Relaxed structures from a DFT study of interstitial C in a stack of amorphous HfO2 and amorphous SiO2 between TiN(001) electrodes with 1.7 more O per nm²

They can include metastable forms and reference structures, such as a clean host or a free molecule. Learned potentials proposed many of the starting structures, and made any amorphous part.

A periodic cell (CHf35N65O122Si24Ti65), relaxed in r2SCAN:
312
Lattice="10.79 0 0 0 10.79 0 -0.2897 2.055 31.5144" pbc="T T T"
N 6.383 0.285 0.029
N 3.931 1.937 0.031
N 5.532 4.408 0.002
N 7.185 6.872 0.048
N 4.682 8.541 0.039
N 8.855 9.398 0.02
N 2.24 10.21 0.008
Ti 5.955 2.324 0.143
N 8.049 2.731 0.088
Ti 3.479 4.008 0.119
N 9.694 5.267 0.057
Ti 0.998 5.682 0.117
Ti 5.112 6.484 0.12
Ti 2.643 8.131 0.116
Ti 4.306 10.617 0.057
N 1.807 1.507 2.044
Ti 6.411 0.25 2.124
N 8.471 0.678 2.08
Ti 10.545 1.088 2.055
Ti 3.854 1.903 2.116
N 5.975 2.332 2.101
Ti 8.113 2.742 2.104
N 10.123 3.168 2.065
Ti 1.36 3.533 2.11
N 3.473 3.995 2.093
Ti 5.593 4.423 2.138
N 7.626 4.816 2.085
Ti 9.661 5.242 2.099
N 0.973 5.657 2.086
Ti 3.053 6.072 2.096
N 5.137 6.489 2.102
Ti 7.239 6.912 2.103
N 9.28 7.321 2.075
Ti 0.511 7.757 2.117
N 2.627 8.152 2.089
Ti 4.741 8.572 2.129
N 6.804 8.976 2.071
Ti 8.87 9.4 2.094
N 0.146 9.815 2.051
Ti 2.206 10.261 2.09
N 4.309 10.637 2.082
N 10.533 1.095 4.212
Ti 1.811 1.512 4.221
N 3.882 1.924 4.223
Ti 5.972 2.329 4.199
N 8.046 2.746 4.225
N 1.391 3.578 4.21
Ti 3.461 4.004 4.19
N 5.552 4.409 4.218
N 9.693 5.239 4.211
Ti 0.986 5.661 4.178
N 3.052 6.071 4.225
Ti 5.123 6.484 4.197
N 7.216 6.896 4.227
N 0.563 7.737 4.204
Ti 2.633 8.139 4.212
N 4.728 8.559 4.214
Ti 6.814 8.979 4.211
N 8.874 9.391 4.205
Ti 0.148 9.816 4.212
N 2.223 10.232 4.231
Ti 4.302 10.641 4.183
N 6.39 11.045 4.216
Ti 8.464 0.679 4.273
Ti 10.112 3.155 4.264
Ti 7.632 4.817 4.253
Ti 9.287 7.316 4.259
N 1.798 1.523 6.341
Ti 3.875 1.938 6.349
N 5.967 2.33 6.319
Ti 1.364 3.595 6.308
N 3.462 4.002 6.311
Ti 5.554 4.419 6.297
Ti 9.689 5.235 6.312
N 0.974 5.662 6.332
N 5.138 6.483 6.308
Ti 0.559 7.735 6.297
N 2.646 8.151 6.314
Ti 4.746 8.543 6.291
Ti 8.871 9.374 6.309
N 4.323 10.634 6.304
Ti 6.412 11.036 6.293
N 8.463 0.672 6.36
Ti 10.534 1.08 6.354
Ti 8.033 2.759 6.353
N 10.101 3.158 6.38
N 7.621 4.817 6.356
Ti 3.07 6.077 6.374
Ti 7.202 6.888 6.366
N 9.284 7.305 6.365
N 6.811 8.969 6.369
N 0.153 9.806 6.369
Ti 2.225 10.24 6.366
N 5.529 4.406 8.347
Ti 4.405 10.545 8.315
Ti 8.44 0.643 8.432
Ti 1.761 1.552 8.445
N 3.889 1.994 8.416
Ti 5.941 2.334 8.421
N 1.35 3.612 8.389
Ti 3.455 4.042 8.383
N 9.695 5.222 8.409
Ti 0.927 5.678 8.442
Ti 5.156 6.506 8.389
N 0.564 7.718 8.413
Ti 2.633 8.068 8.374
N 4.769 8.57 8.381
N 8.882 9.373 8.408
C 2.259 10.223 8.437
N 6.378 11.023 8.416
Ti 10.102 3.213 8.452
Ti 7.602 4.765 8.453
N 3.071 6.05 8.533
N 7.222 6.887 8.54
Ti 9.338 7.277 8.456
Ti 6.842 9.025 8.538
Ti 0.085 9.721 8.469
N 10.537 1.084 8.565
N 8.017 2.732 8.587
N 2.751 10.804 9.585
O 5.818 2.356 10.403
O 2.835 8.044 10.426
O 3.18 3.966 10.509
O 7.537 4.745 10.491
O 5.183 6.465 10.508
O 9.232 7.087 10.547
O 0.373 9.887 10.47
O 8.493 11.464 10.481
Hf 3.771 1.838 10.592
O 1.021 5.774 10.572
O 7.128 8.903 10.619
O 1.592 2.042 10.676
O 10.048 3.042 10.677
Hf 3.255 6.076 10.699
Hf 7.17 6.786 10.742
Hf 7.74 2.737 10.963
Hf 10.607 0.977 11.067
Hf 1.047 3.912 11.44
Hf 2.251 9.701 11.395
O 4.02 10.736 11.643
Hf 10.446 7.031 12.076
Hf 7.877 10.168 12.057
O 6.825 1.203 12.535
O 1.37 8.057 12.536
O 4.059 2.278 12.576
O 1.26 11.119 12.573
O 9.424 1.107 12.702
O 10.507 5.028 12.679
O 2.632 5.443 12.656
O 9.39 8.86 12.725
O 8.003 3.508 12.861
O 7.194 6.709 12.857
O 5.167 4.591 13.095
O 6.162 9.601 13.061
O 1.52 3.063 13.424
Hf 4.898 11.349 13.363
O 4.209 7.67 13.661
Hf 3.505 3.829 13.819
Hf 6.89 4.879 13.833
Hf 2.402 7.093 13.95
Hf 8.094 1.783 14.125
O 10.261 6.966 14.227
Hf 6.095 7.949 14.175
O 3.274 10.333 14.335
Hf 1.794 1.069 14.366
O 8.291 10.453 14.466
Hf 10.532 4.853 14.682
Hf 9.797 9.008 14.742
O 3.694 1.96 14.884
O 9.687 2.992 15.081
O 1.65 5.543 15.119
O 0.185 10.75 15.086
O 6.051 11.632 15.057
O 6.759 3.253 15.184
O 6.038 6.187 15.234
O 1.694 8.401 15.387
O 8.496 5.223 15.534
O 7.974 8.204 15.541
O 4.165 4.192 15.769
O 5.457 9.098 15.803
Hf 3.488 9.29 16.171
O 8.212 1.506 16.276
O 1.319 2.049 16.251
Hf 5.112 2.265 16.31
Hf 7.139 10.312 16.292
O 3.45 7.032 16.389
Hf 10.252 1.165 16.618
O 10.29 8.006 16.727
Hf 8.19 3.527 16.802
O 10.618 5.46 16.832
Hf 4.959 5.7 16.822
Hf 1.347 6.883 16.837
Hf 8.612 6.767 16.95
O 3.24 11.034 16.968
O 9.13 10.22 17.115
O 6.205 3.899 17.527
O 6.106 11.611 17.591
O 6.686 6.762 17.714
O 9.898 2.846 17.755
Hf 2.232 1.636 18.052
O 4.097 2.592 18.147
O 1.496 8.545 18.187
O 6.941 9.331 18.185
O 0.529 11.118 18.171
O 8.619 4.986 18.32
Hf 10.303 9.268 18.449
O 4.092 9.015 18.508
Hf 0.035 4.377 18.638
O 1.559 5.866 18.645
O 4.4 6.231 18.704
O 9.131 7.482 19.007
Hf 5.687 7.936 19.05
O 1.52 3.224 19.091
O 7.549 2.132 19.233
Hf 5.83 3.079 19.341
Hf 7.039 10.989 19.361
Hf 2.525 9.194 19.767
O 2.719 11.346 19.903
O 9.005 10.326 19.973
Hf 2.921 5.724 20.1
Hf 8.37 5.962 20.15
O 5.328 12.016 20.172
O 0.463 9.308 20.43
O 7.017 4.329 20.601
O 4.557 4.497 20.618
O 10.121 4.812 20.582
O 6.264 6.679 20.621
O 6.273 9.377 20.622
O 3.102 7.579 20.697
Si 3.921 11.717 20.922
Si 10.015 10.031 21.232
Si 5.848 5.243 21.297
O 1.696 5.157 21.58
O 4.112 10.255 21.646
O 3.737 2.153 21.954
Si 0.272 4.558 21.977
Si 5.662 9.809 22.049
O 10.56 11.336 21.971
O 8.372 6.263 22.073
O 0.366 2.986 22.314
O 9.294 9.062 22.31
O 6.499 11.125 22.521
O 5.71 5.201 22.888
Si 0.431 1.56 23.033
O 5.622 8.727 23.233
O 10.341 5.199 23.276
O 1.962 11.904 23.353
Si 3.353 1.9 23.539
O 6.536 2.798 23.508
Si 8.898 5.9 23.543
O 0.639 8.456 23.647
Si 9.812 8.643 23.802
Si 6.207 12.042 23.851
O 3.18 9.198 24.045
Si 6.383 4.315 24.088
O 4.606 11.855 24.15
O 7.847 4.954 24.35
O 9.107 7.297 24.325
O 3.176 3.203 24.467
Si 4.607 8.559 24.483
O 10.485 12.223 24.462
Si 1.755 8.89 24.744
O 4.322 7.002 24.809
O 9.538 9.818 24.865
O 7.087 11.48 25.039
O 5.394 4.271 25.371
O 1.241 10.227 25.471
Si -0.225 10.928 25.462
Si 3.845 3.927 25.777
O 1.962 7.676 25.8
O 5.139 9.191 25.875
O 2.959 5.24 26.089
Si 3.291 6.792 26.07
Si 7.155 11.583 26.664
O 7.868 2.21 26.95
O 10.244 11.353 26.95
O 7.861 10.207 27.138
O 3.765 3.124 27.16
O 5.619 11.731 27.175
O 4.015 7.367 27.41
Si 4.922 8.725 27.443
O 8.207 4.811 27.568
O 8.666 7.499 27.592
O 1.7 12.447 27.627
O 10.181 3.022 27.808
Si 8.58 3.271 27.96
Si 0.12 12.379 28.021
Si 7.91 8.884 28.1
O 6.321 8.476 28.164
O 4.162 9.896 28.288
Si 2.826 2.554 28.367
Si 8.531 6.123 28.506
Si 4.998 11.281 28.602
O 3.926 12.395 29.202
O 2.085 3.524 29.395
O 9.798 5.642 29.416
O 8.091 2.917 29.454
O 7.337 6.494 29.54
O 8.684 9.291 29.452
O -0.091 11.813 29.491
O 6.242 11.065 29.564
Ti 9.892 5.263 31.239
Ti 8.144 2.766 31.273
Ti 1.606 3.576 31.271
Ti 7.291 6.841 31.349
Ti 8.951 9.35 31.263
Ti -0.132 11.84 31.332
Ti 6.508 11.055 31.422
N 10.265 3.187 31.493
N 1.128 5.641 31.475
N 2.766 8.128 31.462
N 0.273 9.77 31.508

A periodic cell (CHf35N65O122Si24Ti65), relaxed in r2SCAN:
312
Lattice="10.79 0 0 0 10.79 0 -0.2897 2.055 31.5144" pbc="T T T"
N 6.389 0.283 0.033
N 3.939 1.937 0.031
N 5.538 4.409 0.004
N 0.568 7.715 -0.001
N 4.689 8.541 0.043
N 8.86 9.397 0.024
N 2.246 10.208 0.012
Ti 5.961 2.325 0.144
N 8.056 2.732 0.09
Ti 3.485 4.008 0.12
N 9.7 5.266 0.06
Ti 1.004 5.681 0.12
Ti 5.118 6.483 0.123
N 7.192 6.873 0.052
Ti 2.65 8.131 0.122
Ti 4.311 10.617 0.06
N 1.813 1.507 2.041
Ti 6.419 0.251 2.126
N 8.477 0.678 2.082
Ti 10.549 1.088 2.058
Ti 3.862 1.904 2.115
N 5.981 2.331 2.102
Ti 8.118 2.744 2.107
N 10.129 3.169 2.07
Ti 1.364 3.532 2.112
N 3.479 3.995 2.095
Ti 5.602 4.422 2.139
N 7.633 4.816 2.088
Ti 9.665 5.243 2.103
N 0.98 5.657 2.09
Ti 3.061 6.071 2.099
N 5.144 6.489 2.104
Ti 7.245 6.91 2.106
N 9.286 7.32 2.079
Ti 0.517 7.757 2.122
N 2.634 8.151 2.091
Ti 4.747 8.573 2.132
N 6.811 8.976 2.075
Ti 8.879 9.398 2.099
N 0.151 9.815 2.053
Ti 2.209 10.26 2.1
N 4.317 10.637 2.081
N 10.539 1.096 4.215
Ti 1.816 1.519 4.212
N 3.888 1.925 4.223
Ti 5.977 2.328 4.198
N 8.053 2.748 4.227
N 1.396 3.58 4.212
Ti 3.466 4.008 4.193
N 5.558 4.409 4.219
N 9.7 5.239 4.215
Ti 0.994 5.66 4.184
N 3.06 6.072 4.228
Ti 5.13 6.485 4.199
N 7.223 6.895 4.231
N 0.57 7.736 4.209
Ti 2.639 8.131 4.208
N 4.734 8.559 4.215
Ti 6.822 8.981 4.222
N 8.881 9.39 4.207
Ti 0.15 9.815 4.213
N 2.227 10.23 4.233
Ti 4.31 10.64 4.178
N 6.395 11.045 4.216
Ti 8.47 0.681 4.276
Ti 10.119 3.156 4.269
Ti 7.639 4.816 4.256
Ti 9.294 7.314 4.263
N 1.804 1.523 6.336
N 5.973 2.333 6.319
Ti 1.372 3.592 6.309
N 3.468 4.004 6.311
Ti 5.562 4.419 6.299
Ti 9.695 5.238 6.316
N 0.982 5.663 6.338
N 5.146 6.484 6.311
Ti 0.573 7.742 6.305
N 2.654 8.153 6.323
Ti 4.747 8.541 6.291
Ti 8.879 9.372 6.304
Ti 2.234 10.241 6.332
N 4.327 10.634 6.293
Ti 6.416 11.041 6.29
N 8.468 0.672 6.363
Ti 10.544 1.074 6.357
Ti 3.877 1.938 6.351
Ti 8.042 2.762 6.352
N 10.109 3.158 6.384
N 7.628 4.817 6.36
Ti 3.08 6.079 6.376
Ti 7.208 6.886 6.37
N 9.293 7.305 6.37
N 6.818 8.97 6.372
N 0.16 9.805 6.379
N 5.536 4.406 8.348
Ti 4.433 10.549 8.313
Ti 8.434 0.65 8.434
N 3.898 1.994 8.404
Ti 5.943 2.333 8.429
N 1.356 3.614 8.398
Ti 3.453 4.045 8.389
N 9.7 5.222 8.414
Ti 0.943 5.681 8.449
Ti 5.159 6.505 8.392
N 0.579 7.731 8.418
Ti 2.662 8.069 8.412
N 4.769 8.572 8.382
N 8.901 9.371 8.417
N 2.259 10.243 8.355
N 6.385 11.026 8.42
Ti 1.761 1.571 8.455
Ti 10.109 3.22 8.459
Ti 7.607 4.764 8.459
N 3.073 6.066 8.537
N 7.228 6.884 8.541
Ti 9.348 7.266 8.462
Ti 6.855 9.022 8.532
Ti 0.053 9.713 8.497
N 10.553 1.073 8.572
N 8.022 2.734 8.584
C 2.731 10.738 9.55
O 5.824 2.348 10.398
O 2.817 8.017 10.437
O 3.191 3.966 10.503
O 7.54 4.744 10.491
O 5.187 6.467 10.507
O 9.236 7.081 10.546
O 0.354 9.853 10.48
O 8.493 11.466 10.476
Hf 3.762 1.805 10.576
O 1.026 5.767 10.576
O 7.137 8.902 10.617
O 1.585 2.065 10.679
O 10.043 3.041 10.674
Hf 3.263 6.057 10.72
Hf 7.173 6.788 10.744
Hf 7.747 2.734 10.97
Hf 10.622 0.963 11.056
Hf 2.278 9.686 11.442
Hf 1.039 3.913 11.45
O 4.034 10.718 11.659
Hf 10.435 7.029 12.088
Hf 7.882 10.171 12.054
O 6.828 1.207 12.537
O 4.061 2.265 12.566
O 1.359 8.022 12.557
O 1.259 11.124 12.566
O 9.425 1.107 12.691
O 10.503 5.028 12.69
O 2.633 5.431 12.67
O 9.385 8.859 12.729
O 8.007 3.512 12.865
O 7.194 6.708 12.857
O 5.172 4.586 13.078
O 6.174 9.604 13.064
O 1.528 3.053 13.422
Hf 4.902 11.354 13.366
O 4.208 7.672 13.629
Hf 3.514 3.811 13.803
Hf 6.886 4.877 13.834
Hf 2.411 7.08 13.967
Hf 8.102 1.786 14.125
O 10.217 6.962 14.239
Hf 6.087 7.95 14.168
O 3.262 10.332 14.333
Hf 1.788 1.074 14.363
O 8.297 10.459 14.473
Hf 10.507 4.867 14.694
Hf 9.791 9.009 14.744
O 3.695 1.952 14.877
O 9.684 2.994 15.082
O 1.62 5.55 15.134
O 0.178 10.755 15.088
O 6.049 11.629 15.062
O 6.75 3.25 15.183
O 6.024 6.189 15.226
O 1.677 8.405 15.385
O 8.477 5.221 15.548
O 7.963 8.214 15.549
O 4.156 4.19 15.759
O 5.442 9.097 15.798
Hf 3.476 9.3 16.17
O 8.207 1.509 16.276
O 1.317 2.05 16.253
Hf 5.102 2.26 16.312
Hf 7.133 10.309 16.289
O 3.438 7.033 16.362
Hf 10.247 1.17 16.621
O 10.278 8.02 16.734
Hf 8.174 3.524 16.814
O 10.592 5.479 16.846
Hf 4.946 5.699 16.814
Hf 1.329 6.893 16.84
Hf 8.602 6.772 16.957
O 3.245 11.049 16.967
O 9.117 10.236 17.137
O 6.19 3.903 17.525
O 6.097 11.608 17.59
O 6.672 6.764 17.71
O 9.894 2.854 17.754
Hf 2.226 1.643 18.055
O 4.09 2.597 18.151
O 1.49 8.553 18.19
O 6.931 9.33 18.185
O 0.527 11.123 18.175
O 8.603 4.986 18.331
O 4.083 9.02 18.504
Hf 10.296 9.277 18.458
Hf 0.023 4.384 18.644
O 1.547 5.872 18.645
O 4.382 6.236 18.693
O 9.121 7.484 19.013
Hf 5.676 7.937 19.048
O 1.513 3.233 19.092
O 7.543 2.141 19.213
Hf 5.822 3.084 19.341
Hf 7.037 10.992 19.355
Hf 2.521 9.2 19.77
O 2.719 11.352 19.905
O 9 10.332 19.982
Hf 2.912 5.729 20.098
Hf 8.36 5.965 20.157
O 5.33 12.021 20.174
O 0.46 9.316 20.436
O 7.008 4.327 20.609
O 4.547 4.502 20.616
O 10.111 4.812 20.589
O 6.254 6.678 20.619
O 6.269 9.38 20.621
O 3.104 7.583 20.694
Si 3.922 11.721 20.924
Si 10.011 10.037 21.24
Si 5.838 5.244 21.3
O 1.684 5.171 21.581
O 4.111 10.258 21.648
O 3.74 2.156 21.96
Si 0.265 4.564 21.982
O 10.554 11.343 21.979
O 8.362 6.27 22.08
Si 5.661 9.81 22.05
O 0.37 2.992 22.322
O 9.294 9.065 22.318
O 6.497 11.126 22.525
O 5.7 5.2 22.891
Si 0.431 1.565 23.039
O 5.621 8.728 23.234
O 10.332 5.202 23.281
O 1.962 11.905 23.354
Si 3.353 1.9 23.544
O 6.535 2.799 23.514
Si 8.89 5.905 23.549
O 0.638 8.457 23.655
Si 9.812 8.646 23.81
Si 6.206 12.043 23.855
O 3.181 9.199 24.048
Si 6.377 4.317 24.092
O 4.605 11.856 24.156
O 9.104 7.301 24.332
O 7.839 4.96 24.356
O 3.172 3.202 24.474
Si 4.607 8.56 24.485
O 10.488 12.228 24.47
Si 1.756 8.892 24.749
O 4.322 7.003 24.812
O 9.54 9.822 24.872
O 7.088 11.481 25.042
O 5.39 4.272 25.376
O 1.244 10.23 25.475
Si -0.222 10.931 25.468
Si 3.842 3.928 25.783
O 1.964 7.68 25.806
O 5.141 9.191 25.877
O 2.957 5.242 26.093
Si 3.292 6.793 26.075
Si 7.159 11.584 26.667
O 7.875 2.211 26.953
O 10.247 11.354 26.957
O 7.865 10.209 27.142
O 3.766 3.127 27.167
O 5.624 11.735 27.179
O 4.019 7.368 27.413
Si 4.926 8.725 27.445
O 8.212 4.812 27.571
O 8.671 7.501 27.593
O 1.704 12.445 27.634
O 10.186 3.023 27.814
Si 8.585 3.271 27.964
Si 0.124 12.379 28.026
Si 7.915 8.885 28.103
O 6.326 8.476 28.165
O 4.167 9.897 28.291
Si 2.829 2.554 28.374
Si 8.536 6.125 28.508
Si 5.002 11.282 28.605
O 3.931 12.395 29.207
O 2.087 3.522 29.402
O 9.804 5.644 29.417
O 8.095 2.916 29.457
O 7.343 6.495 29.542
O 8.688 9.291 29.455
O -0.088 11.813 29.496
O 6.246 11.065 29.566
Ti 9.897 5.265 31.239
Ti 8.153 2.766 31.277
Ti 1.61 3.575 31.28
Ti 8.957 9.35 31.267
Ti -0.125 11.838 31.335
Ti 7.298 6.84 31.352
Ti 6.515 11.056 31.422
N 10.269 3.187 31.497
N 1.134 5.642 31.478
N 2.772 8.128 31.465
